MgCdSi2P4 (I-4), P vacancy; r2SCAN with HSE06 band edges; E(0/-) - E<sub>VBM</sub> 1.45 eV; E<sub>CBM</sub> - E(0/-) 0.67 eV
rhombohedral AlCr<sub>3</sub>VS<sub>8</sub>(12-32) surface (R3m), outermost layer CrS<sub>2</sub> (out of CrVS<sub>4</sub>), subsurface CrS<sub>2</sub> (out of Cr<sub>2</sub>S<sub>3</sub>) and Al, from the bulk band edges; r²SCAN; electron affinity 5.38 eV